First-principles data

DFT (LDA) gives Mg8SiSn3 [Pm-3m, No. 221] (remark: without LO-TO splitting) a maximum zone-center phonon frequency (no LO-TO splitting) of 298 cm⁻¹.
DFT-PBEsol gives KB6 [Pm-3m, No. 221] a mean density of states in a window of roughly ±0.4 eV centred on EF of 0.277 states/eV per atom.
hybrid DFT (HSE06) predicts that the (11-20) surface of Hf4AuC2P [P-6m2] (5.0 Å film) has a calculated bandgap of 0.00 eV.
PET-OMat-S (machine-learned potential) predicts that neutral gallium on the indium site (GaIn) (site 2 of 3) in In3Ga4AlSb8 [Pm, No. 6] (32-atom simulation cell, with respect to the elemental phases) has an E_form of -0.08 eV.
hybrid DFT (HSE06) gives CsK2I3 [I4/mmm, No. 139] a Voigt–Reuss–Hill shear modulus of 5.01 GPa, an E_Hill of 12.87 GPa, a single-crystal elastic constant C11 of 16.11 GPa, a single-crystal elastic constant C12 of 10.11 GPa, a single-crystal elastic constant C13 of 3.39 GPa and a single-crystal elastic constant C33 of 23.07 GPa.
hybrid DFT (HSE06) predicts that silicon at the phosphorus position (SiP) (site 1 of 2) in NaYP2O7 [P21, No. 4] (substitution level 1/8) has a calculated widest gap in the density of states around EF of 5.034 eV, a calculated energy separation between the highest filled and lowest empty states of 1.973 eV, a net spin magnetisation per cell of 1 μB and a max. atomic spin moment ms of 0.445 μB.
DFT (r2SCAN) gives gallium at the zinc position (GaZn) (14-fold site) in Rh3NiZn4 [P4/mmm, No. 123] (6.25% Ga-doped) a length of lattice vector a of 2.968 Å, a unit cell dimension c of 11.71 Å, a mean distance between the dopant and its 14 nearest neighbours of 2.696 Å and a lattice volume change on a per-atom basis of 0.126 %.
MS1 predicts that Hf substituting for Al (site 2 of 2) in D022 VAl3 [I4/mmm] (1 in 27) (remark: doubtful: it includes the strain energy of another functional's geometry) has a ΔE_sub of 1.28 eV.
hybrid DFT (HSE06) predicts that Hf substituting for Cr in Ta2CrC3 [P-3m1] (1 in 8) has a mean density of states in a window of roughly ±0.4 eV centred on EF of 0.169 states/eV per atom, a spin polarisation near the Fermi level of -11.41 %, a net spin magnetisation per cell of 18.29 μB and a max. atomic spin moment ms of 2.607 μB.
BEEF-vdW predicts that a (10-10)-oriented film of Mg6MnGa2 (thickness t ≈ 14 Å (ordered-cell indices), Al substitution at the outermost Ga sites) has a work function φ of 4.04 eV.
DFT-PBEsol gives a (010)-oriented film of AuSn4 (thickness ≈ 12 Å, Sb substituted for the outermost Sn) a mean distance to the closest neighbouring atom of 2.872 Å, a thickness d from the bottommost to the topmost atom of 9.062 Å and a substituent–host nearest-neighbor distance in the film of 2.873 Å.
PET-OMAD-S (machine-learned potential) predicts that In5NAs3Sb [R3m, No. 160] has a lowest ω_opt(Γ) (< 0 if imaginary) of 15.55 cm⁻¹.
DFT-PBEsol gives CaLaAsSe [R3m, No. 160] an incompressibility of 57 GPa.
hybrid DFT (HSE06) predicts that the (001) SnF3 surface [Fm-3m, No. 225] (8.7 Å thick) has a calculated minimum vertical band gap of 5.428 eV.
hybrid DFT (HSE06) predicts that silicon at the germanium position (SiGe) (4-fold site) in La2Zn4SnGe3 [C222, No. 21] (substitution level 1/9) (remark: doubtful: it includes the strain energy of another functional's geometry) has a ΔE_sub of 0.31 eV.
DFT (LDA) predicts that the (010) AgAlS2 surface [Pna21, No. 33] (3.9 Å thick) has an ionisation energy of 6.48 eV.